Simulation summary

When O diffusion along the Σ3 (112)[1-10] symmetric tilt grain boundary in bcc Nb is calculated with r2SCAN (remark: this method missed its lab check), the energy difference between substitutional O and the most stable state of O there is 2.12 eV and the ΔE(O_i) relative to the most stable O state there is 0.00 eV.
When O diffusion along the coincidence interface of Cu(001) with TiN(001) (near-coincidence 13:9 cell, rotated through 33.7°, TiN layer under 1.5% and 1.5% in-plane strain) is calculated with RPBE (remark: the same calculation in r2SCAN missed its lab check; an idealized interface), the energy difference between substitutional O and the most stable state of O there is 0.01 eV and the ΔE(O_i) relative to the most stable O state there is 0.00 eV.
When oxygen diffusion in bulk face-centered cubic gold is calculated with PBEsol (remark: the same calculation in r2SCAN missed its lab check), the energy difference between substitutional O and the most stable state of O there is 0.00 eV and the ΔE(O_i) relative to the most stable O state there is 0.03 eV.